First-principles data

adsorbate-free Cu(111), surface Cu atom (bonded to 9 Cu, and to C of the adsorbate; 0.1 Å above the adsorbate-free surface's top heavy atom; one of 6 alike) beside reacted InMe3 (split into CH3In (on Cu) and 2 × CH3 (on Cu)), θ = 1.14 nm⁻²
functional: PBEsol ΔSCF on r²SCAN+rVV10 geometries
remark: its lab check passed, but had no case like this; other products may be lower
Cu 2p3/2 core-level binding energy relative to E_F (calibrated against one experimental peak): 932.64 eV
Cu 2p3/2 BE shift from the substrate signal: -0.17 eV